{"formula": "HgZn2Se2Te", "sg": "P3m1", "case": "(11-20) surface, 8.4 Å film", "xc": "DFT (PBEsol)", "theoretical band gap [eV]": 1.19}
{"formula": "CGe", "sg": "P3m1", "case": "Ga atom occupying a Ge lattice site (site 5 of 5), 1 out of 15", "xc": "PET-OMAD-S+D3(BJ) (machine-learned potential)", "substitution energy [eV]": 0.85}
{"formula": "AlAs₅In₇Sb₃", "sg": "Pm", "case": "neutral In self-interstitial, 32-atom host supercell", "xc": "SCAN+rVV10", "theoretical gap between filled and empty levels [eV]": 0.000}
{"formula": "TaVSi2As2", "sg": "P4mm", "case": "neutral As-on-Si antisite, 24-atom cell", "xc": "DFT (r2SCAN)", "density of states within about 0.4 eV of the Fermi level [states/eV per atom]": 0.270}
{"formula": "FGaS", "case": "Ge atom occupying a Ga lattice site in a sheet, 1 out of 12", "xc": "PET-OMat-S (machine-learned potential)", "substitution energy [eV]": 1.78}
{"formula": "ordered Ta₀.₂₅Nb₀.₇₅P", "sg": "P1", "case": "Hf atom occupying a Ta lattice site, 1 out of 4", "xc": "hybrid DFT (HSE06)", "theoretical gap between filled and empty levels [eV]": 0.000}
{"formula": "SnZn2HgS4", "sg": "P-42m", "xc": "r²SCAN+SOC", "formation energy [eV/atom]": -0.52}
{"formula": "F₃KSn", "sg": "R3̄", "xc": "SevenNet-0 (machine-learned potential)", "formation energy [eV/atom]": -2.51}
{"formula": "Cs2AgPbCl6", "sg": "I4/m", "case": "Te substituting for Cl (site 1 of 2), 1 in 18", "xc": "BLYP", "density of states within about 0.4 eV of the Fermi level [states/eV per atom]": 0.304}
{"formula": "CoFe₄Ga₂", "sg": "R3̄m", "case": "Zn atom occupying a Fe lattice site (next to 3 Co, 7 Fe and 4 Ga), 1 out of 16", "xc": "DFT (r2SCAN)", "density of states within about 0.4 eV of the Fermi level [states/eV per atom]": 0.593, "spin polarisation near the Fermi level [%]": -43.37, "net spin moment of the cell [μB]": 43.65, "largest spin moment on one atom [μB]": 2.749}
{"formula": "O₃PbTi", "sg": "C2/m", "xc": "r²SCAN+rVV10", "theoretical band gap [eV]": 2.70}
{"formula": "Mg4Au2In", "sg": "R-3m", "xc": "HISS", "density of states within about 0.2 eV of the Fermi level [states/eV per atom]": 0.295}
{"formula": "NaRbSe", "sg": "P4/nmm", "case": "(100)-oriented surface, 12.0 Å thick film", "xc": "DFT (r2SCAN)", "electron affinity [eV]": 1.69}
{"formula": "ordered Ga₀.₁₂₅Al₀.₈₇₅P", "sg": "P3m1", "case": "neutral P vacancy (site 2 of 8), 48-atom host supercell", "xc": "DD-PBE0", "remark": "doubtful: the run may have ended in a false, metastable or unconverged electronic or spin state", "net spin moment of the cell [μB]": 0.500, "largest spin moment on one atom [μB]": 0.102}
{"formula": "Ag2TeS", "sg": "Cmc21", "xc": "DFT (PBEsol)", "formation energy [eV/atom]": 0.01}
{"formula": "Mg3Y3PtCuAl", "sg": "P3", "case": "neutral Pt interstitial, 27-atom cell", "xc": "hybrid DFT (HSE06)", "density of states within about 0.4 eV of the Fermi level [states/eV per atom]": 0.540}
{"formula": "beta-MoSi₂", "sg": "P6₂22", "case": "Mn atom occupying a Mo lattice site, 1 out of 9", "xc": "DFT (r2SCAN)", "theoretical gap between filled and empty levels [eV]": 0.000}
{"formula": "Al₄TaTi₃", "sg": "C2/m", "xc": "hybrid DFT (HSE06)", "density of states within about 0.4 eV of the Fermi level [states/eV per atom]": 0.506}
{"formula": "Au₃Cu₅Sn₈", "sg": "P3̄m1", "case": "neutral antisite Cu on the Au sublattice (site 1 of 2), 48-atom supercell, referenced to the pure elements", "xc": "SG4", "remark": "doubtful: it includes the strain energy of another functional's geometry", "formation energy [eV]": 0.50}
{"formula": "BaCuO₂", "sg": "P3₁21", "case": "(101̄0)-oriented surface, 16.3 Å thick film", "xc": "hybrid DFT (HSE06)", "theoretical band gap [eV]": 0.00}
{"formula": "HfTi2GeO8", "sg": "Cm", "case": "Bi substituting for Ti (5-fold site), 1 in 6", "xc": "r²SCAN+rVV10", "substitution energy [eV]": 7.76}
{"formula": "GeTi₅", "sg": "C2/m", "case": "Sc atom occupying a Ti lattice site (site 1 of 3), 1 out of 30", "xc": "hybrid DFT (HSE06)", "density of states within about 0.4 eV of the Fermi level [states/eV per atom]": 0.687}
{"formula": "Co₂Y₂Zn", "sg": "Immm", "case": "(100)-oriented surface, 4.0 Å thick film", "xc": "PET-OMat-S (machine-learned potential)", "surface energy [J/m2]": 1.14}
{"formula": "AgS₂Y", "sg": "P3m1", "case": "(112̄0)-oriented surface, 4.0 Å thick film", "xc": "DFT (PBEsol)", "electron affinity [eV]": 3.33}
{"formula": "CuMoNi", "sg": "P6̄m2", "case": "(112̄0)-oriented surface, 8.2 Å thick film", "xc": "DFT (PBEsol)", "surface energy [J/m2]": 2.80}
{"formula": "O₂S₂SnSr₂", "sg": "C2/m", "xc": "MACE-MPA-0 (machine-learned potential)", "volume [Å³/atom]": 20.1}
{"formula": "MgTi2O4", "sg": "I41/amd", "xc": "HSEsol", "density of states within about 0.4 eV of the Fermi level [states/eV per atom]": 0.310}
{"formula": "LaPt₂Zn₃", "sg": "P6/mmm", "xc": "DFT (PBEsol)", "density of states within about 0.4 eV of the Fermi level [states/eV per atom]": 0.487}
{"formula": "Al₃Mo₂V₂", "sg": "R3̄m", "case": "neutral Mo vacancy, 28-atom host supercell", "xc": "rSCAN", "density of states within about 0.4 eV of the Fermi level [states/eV per atom]": 0.586}
{"formula": "Ge2Sb4STe7", "sg": "Pm", "case": "sheet, 2 layers", "xc": "DFT (r2SCAN)", "remark": "doubtful", "work function [eV]": 5.62}
{"formula": "stannite Cu₂HgSe₄Sn", "case": "In atom occupying a Sn lattice site, 1 out of 5", "xc": "hybrid DFT (HSE06)", "theoretical widest gap near the Fermi level [eV]": 0.330, "theoretical gap between filled and empty levels [eV]": 0.000, "measured": "undoped Cu2HgSe4Sn (tetragonal, I-42m): band gap 0.17 eV"}
{"formula": "Al₄LaPd₂Si", "sg": "P4/nmm", "case": "Li atom occupying a Pd lattice site (5-fold site), 1 out of 8", "xc": "DFT (r2SCAN)", "lattice constant a [Å]": 5.990, "lattice constant c [Å]": 8.274, "mean distance from the doped site to its 5 nearest neighbours [Å]": 2.613, "change in volume per atom [%]": 0.280}